gas-phase reaction Sn(OiPr)2 → SnH(OiPr) + Me2CO | CCSD(T)//PBE0-D3(BJ) (remark: not checked against measurements; the saddle lies below the separated products) | ΔH‡ (298 K), one step 114.5 kJ mol⁻¹
the gas-phase protolysis Al(CH3)3 + H2O2 → Al(CH3)2(OOH) + CH4 | PBE0-D3(BJ)//ωB97X-D3(BJ) (remark: the same calculation in ωB97M-V missed its lab check on activation energies) | Δ‡H at 298 K (singlet PES, referenced to separated reactants) -17.1 kJ mol⁻¹
gas-phase abstraction Pt(acac)2 + H → Pt(CH3C(O)CHC(CH2)O)(acac) + H2, acac: acetylacetonate | PBE0-D3(BJ)//ωB97X-D3(BJ) (remark: the same calculation in ωB97M-V missed its lab check on activation energies) | activation enthalpy at 298 K relative to the separated reactants on the doublet surface 14.8 kJ mol⁻¹
the gas-phase oxidative addition CoCp(CO) + CH3CH2I → Co(C2H5)CpI(CO) | PBE0-D3(BJ)//ωB97X-D3(BJ) (remark: the same calculation in ωB97M-V missed its lab check on activation energies; backside and radical paths weren't searched) | activation enthalpy ΔH‡ at 298 K for the triplet pathway from isolated reactants 49.9 kJ mol⁻¹
the gas-phase reaction GaH2(iPr) → GaH3 + propene | CCSD(T)//PBE0-D3(BJ) (remark: the same calculation in ωB97M-V missed its lab check) | ΔH‡ (298 K), one step 131.9 kJ mol⁻¹
the gas-phase reaction SiMe3(NC4H8) + H2O → SiMe2(NC4H8)(OH) + CH4, NC4H8: pyrrolidino | ωB97M(2)//PBE0-D3(BJ) (remark: not checked against measurements; the barrier from the reactants' complex may be much higher) | H_TS − ΣH(separated reactants) at 298 K, one step 185.8 kJ mol⁻¹
gas-phase reaction HfCl3(OiPr) → HfCl3(OH) + propene | r2SCAN-D4//PBE0-D3(BJ) (remark: not checked against measurements) | ΔH‡ (298 K), one step 215.3 kJ mol⁻¹
gas-phase reaction Cu(dmap) + H2O → Cu(OH) + Hdmap, dmap: 1-dimethylamino-2-propoxo | CCSD(T)//PBE0-D3(BJ) (remark: not checked against measurements; the saddle lies below the separated products; the reactants first form a complex; the barrier from the reactants' complex may be much higher) | H_TS − ΣH(separated reactants) at 298 K, one step -79.0 kJ mol⁻¹
gas-phase reaction cyclo[CH2CH2CH2CH2CH2CH2CHCH] → cyclo[CH2CH2CH2CH2CHCHCHCH] + H2 | r2SCAN-D4//PBE0-D3(BJ) (remark: the same calculation in ωB97M-V missed its lab check on main-group barriers) | enthalpy of activation at 298 K for a single step 237.0 kJ mol⁻¹
homogeneous gas-phase silylation step TiF4 + SiH2Cl2 → Ti(SiHCl2)F3 + HF | ωB97M-V//ωB97X-D3(BJ) (remark: not checked against measurements) | Δ‡H at 298 K (singlet PES, referenced to separated reactants) 219.2 kJ mol⁻¹
the gas-phase reaction TiHI3 → TiI2 + HI | ωB97M(2)//PBE0-D3(BJ) (remark: not checked against measurements; the functionals disagree widely; the products need a change of spin) | ΔH‡ (298 K), one step 216.7 kJ mol⁻¹
gas-phase formation of AlH(CH3)I and SiH2ICH3 from AlH(CH3)2 and SiH2I2 via ligand exchange | PW6B95-D3(BJ)//ωB97X-D3(BJ) (remark: not checked against measurements) | Δ‡H at 298 K (singlet PES, referenced to separated reactants) 58.8 kJ mol⁻¹
gas-phase reaction HfCp2Cl2 + C6H5OH → Hf(OC6H5)CpCl2 + CpH, second reactant: a molecular model of a phenolic hydroxyl; surface modeled: an oxidised carbon mask, or a resist | ωB97M-V//ωB97X-D3(BJ) (remark: not checked against measurements; part of the path wasn't followed, so the barrier may be higher) | Δ‡H at 298 K (singlet PES, referenced to separated reactants) 66.4 kJ mol⁻¹
the gas-phase reaction SiH3(NMe2) → SiH(NMe2) + H2 | CCSD(T)//PBE0-D3(BJ) (remark: the same calculation in ωB97M-V missed its lab check) | ΔH‡ (298 K), one step 256.2 kJ mol⁻¹
the gas-phase reaction CoCp(CO) + SiF(OH)(OSiH3)2 → CoH(OSiF(OSiH3)2)Cp(CO), second reactant: a molecular model of a silanol beside a fluoride; surface modeled: silica | PBE0-D3(BJ)//ωB97X-D3(BJ) (remark: not checked against measurements) | Δ‡H at 298 K (singlet PES, referenced to separated reactants) 86.6 kJ mol⁻¹
gas-phase abstraction Ru(cymene)(chd) + H → Ru(cyclo[C(CH(CH2)(CH3))CHCHC(CH3)CHCH])(chd) + H2, chd: 1,3-cyclohexadiene, cymene: p-cymene | PW6B95-D3(BJ)//ωB97X-D3(BJ) (remark: the same calculation in ωB97M-V missed its lab check on activation energies) | activation enthalpy at 298 K relative to the separated reactants on the doublet surface 30.3 kJ mol⁻¹